DFT results

Q: What does HSE06 give for Pt on Mg's site in Mg3CdTe4 [P-43m] (an ordered alloy, with the pure elements as reservoirs) (remark: a hybrid suits this metal reservoir poorly; not checked against measurements)?
A: The formation energy with Fermi level in mid gap is 3.05 eV, the most stable charge with Fermi level in mid gap is 0.00 e, the formation energy with Fermi level at valence band top (charge +1) is 2.50 eV, the formation energy with Fermi level at valence band top (charge 0) is 3.05 eV, the formation energy with Fermi level at valence band top (charge -1) is 4.59 eV and the formation energy with Fermi level at valence band top (charge -2) is 7.12 eV.

Task: estimate the HSE06 result for Ca at the Al position in YAG (yttrium aluminium garnet) (on the 16a site with 6 O neighbours at a mean 1.92 Å, with the pure elements as reservoirs) (remark: not checked against measurements).
Answer: formation energy with Fermi level in mid gap 2.30 eV, most stable charge with Fermi level in mid gap -1 e, formation energy with Fermi level at valence band top (charge +1) 3.66 eV and formation energy with Fermi level at valence band top (charge -1) 5.44 eV

Task: estimate the rev-vdW-DF2 with HSE06 band edges result for As at the Se position in Ge4SeS3 [P-1, #2] (an ordered alloy, with the pure elements as reservoirs) (remark: not checked against measurements).
Answer: formation energy with Fermi level in mid gap 0.87 eV and most stable charge with Fermi level in mid gap -1 e